Calculated properties

acetic acid adsorbed on bare Ti(0001), coverage 0.84 per nm², intact by r2SCAN+rVV10 (remark: the slab's magnetism is unchecked; the slab's magnetism is probably much exaggerated; at best metastable, as a reacted form is lower in r2SCAN+rVV10) → work function change on adsorption -0.53 eV, magnitude of the adsorbate's Hirshfeld spin moment 0.21 μB
CHOH adsorbed on Al-terminated Al3Ti(110) by rev-vdW-DF2 → work function change on adsorption (one adsorbate per 1.4 nm²) -0.25 eV, highest harmonic wavenumber of the adsorbate 3593 cm-1
star-C4 adsorbed on Al-terminated Al3Ta(110), star-C4: three bare carbon atoms around a fourth by rev-vdW-DF2 → work function change on adsorption (one adsorbate per 1.4 nm²) 0.30 eV, highest harmonic wavenumber of the adsorbate 1323 cm-1
clean (111) surface of aluminum with adsorbed N,N-dimethyltrimethylsilylamine, molecular adsorption, coverage 0.91 nm⁻² by r2SCAN+rVV10 → work function change on adsorption -1.29 eV
atomic Sc adsorbed on Al/Sc-terminated Al3Sc(111) precovered with 12.1 N per nm², 1.16 nm² cell by rev-vdW-DF2 (remark: the surface itself rearranges; the layer rearranges into a higher form than its reference, and a lower one may exist; the layer has a lower arrangement that the search missed; may include a further rebuilding of the surface) → work function change on adsorption -1.25 eV, highest harmonic wavenumber of the adsorbate 371 cm-1
Si2H6 at bare θ-TaN(0001) with Ta termination, molecular adsorption, coverage 1.12 nm⁻² by r2SCAN+rVV10 (remark: partly dissociated, with a bond stretched by over 18%; the surface is metastable, as it has a lower form; at best metastable, as a reacted form is lower in r2SCAN+rVV10) → work function change on adsorption -0.47 eV
Al(NMe2)3 adsorbed on bare RuAl(110), molecular adsorption, coverage 1.00 nm⁻² by r2SCAN+rVV10 → work function change on adsorption -1.30 eV